crystal  space group  functional  result
rock-salt GaP  Fm-3m  LDA+SOC  density of states within about 0.2 eV of the Fermi level 0.529 states/eV per atom; mean Fermi velocity 8.316 10⁵ m/s
YSi2  Fm-3m  r²SCAN+SOC  density of states within about 0.2 eV of the Fermi level 0.527 states/eV per atom; mean Fermi velocity 7.794 10⁵ m/s; energy relative to the I41/amd structure 797.9 meV/atom